[DFT-HSE06] normal Si-Si bond with added fluorine near the Si(001)/SiO₂ interface in model 3, 1.6 Å into the Si from interface 1 (remark: one site in one model; the passivant doesn't stay bonded at the defect; the defect moves or rebonds away from this site; not checked against measurements): binding energy (positive if bound) relative to interstitial F 8.1 Å into the Si (Fermi level at the VBM of Si) = 1.16 eV, binding energy (positive if bound) relative to interstitial F 8.1 Å into the Si (Fermi level at mid-gap of Si) = 1.54 eV, binding energy (positive if bound) relative to interstitial F 8.1 Å into the Si (Fermi level at the CBM of Si) = 1.72 eV